formula	symmetry	case	method	remark	result	lab value
Cu2CdSnTe2S2	C2	-	r²SCAN+rVV10	-	mass density 5.62 g/cm3; formation energy ΔE_cp relative to the most competing phases 36 meV atom⁻¹; cohesive energy (E_coh) 3.39 eV atom⁻¹	-
monoclinic BaW2O6	No. 12	-	r²SCAN+U	-	volume 15.7 Å3/atom	-
orthorhombic Sr10Fe10O29	No. 47	-	r²SCAN+U	-	incompressibility 155 GPa	-
monoclinic Zr2SeS2	No. 12	-	r²SCAN, from the optical spectrum	-	Drude plasma energy ħω_p 3.64 eV	-
triclinic Sr4ZnIr3O12	No. 2	-	r2SCAN	-	largest local moment 0.92 Bohr magnetons; volume magnetization μ_0M 0.24 T; Fermi-level spin polarization magnitude 96 %; FM stabilisation energy against the most favourable competing order 6 meV per magnetic atom	-
AlVO3	R-3	temperature: 300	Boltzmann equation in the hybrid HSE06	without scattering by spins	average lattice thermal conductivity at 300 K from the Boltzmann transport equation (HSE06) 21.60 W/(m·K); smallest principal value of the HSE06 BTE lattice thermal conductivity tensor at 300 K 20.70 W/(m·K); HSE06 Boltzmann-transport lattice thermal conductivity anisotropy (highest/lowest direction) at 300 K 1.11	-
cubic magnesium orthogermanate	No. 227	-	r²SCAN, Reuss's bound at 300 K	-	r2SCAN-calculated K_Reuss at 300 K 169.7 GPa	bulk modulus 179 GPa (spinel, single crystal, 298 K, adiabatic)
rhombohedral BiSc3Te2	No. 166	-	r2SCAN	-	shear elastic modulus 38 GPa; E 95 GPa	-
W2CoB2	Immm	-	the Boltzmann equation for a metal (on r²SCAN's electron-phonon coupling, with PBEsol's spin-orbit correction)	-	electron mean free path λ at 300 K (r2SCAN, with any SOC correction) 5.8 nm; electron-phonon resistivity ρ_e-ph at T = 300 K 20.59 micro-ohm cm; line resistivity at 8 nm linewidth and 300 K (square cross-section, r2SCAN with any spin-orbit coupling correction) 24.9 micro-ohm cm; τ_Drude (300 K, r2SCAN, SOC-corrected where applicable) 13.6 fs; ratio of worst-direction to best-direction resistivity in r2SCAN, after any SOC correction 1.76; electrical resistivity due to phonon scattering at 300 K in the direction of highest conductivity (r²SCAN plus any spin-orbit coupling correction) 16.05 micro-ohm cm	-
trigonal MgZn4Se5	No. 156	-	TASK	-	calculated TASK lowest direct band gap minus fundamental band gap 0.00 eV	-
Ca4Bi2O	I4/mmm	(001) surface	r²SCAN+rVV10	-	VBM depth below vacuum 3.75 eV	-
tetragonal TaMn2Pd9	No. 139	-	r2SCAN	-	shear elastic modulus 66 GPa; E 175 GPa	-
rhombohedral Y3C	No. 166	-	rev-vdW-DF2	-	magnetization M 0.00 μB per atom	-
rhombohedral Sr2Ru3Ga	No. 166	-	r2SCAN	the magnetic order is undecided	magnetization M 0.45 μB per atom	-
orthorhombic C4N6	No. 64	-	HSE06	-	N_v*K* for holes (HSE06) 1.0; HSE06 hole effective mass along the lightest direction 2.22 m_e; HSE06 hole effective mass along the heaviest direction 10.58 m_e; minimum same-k energy spacing between the topmost valence band and the next near the valence band maximum in HSE06 0.00 eV; assured hole complexity factor calculated with the HSE06 hybrid functional 1.0; assured m*_DOS,h (HSE06) 3.68 m_e	-
tetragonal Ti3Si2	No. 127	-	r2SCAN	-	degree of current spin polarization (negative when minority-spin dominated) 0.00 %; smallest principal value of the plasma frequency tensor 2.91 eV; largest principal value of the plasma frequency tensor 4.33 eV; ρ_0λ 13.0 10⁻¹⁶ Ω m²; minimum ρλ over the transport axes 8.2 10⁻¹⁶ Ω m²; highest ρλ among the transport axes 18.5 10⁻¹⁶ Ω m²	-